Calculated properties

SnIn3MgYN6 (space group P3, No. 143); r²SCAN; enthalpy of formation -0.49 eV/atom
SnMg4BaSb2 (space group R-3m, No. 166), temperature: 900, bands: hse06, carriers: electrons, doping: 19; phonons at Γ and the response to a field (r2SCAN); ε_s (AMSET input) 16.9; effective POP energy 23 meV
NiFeP6 (space group C2/m, No. 12); r²SCAN; atomic volume 14.4 Å³ per atom
elpasolite FeNaK2F6; r2SCAN, at 300 K with vibrations; r2SCAN volume at 300 K including vibrational effects 14.66 Å³ per atom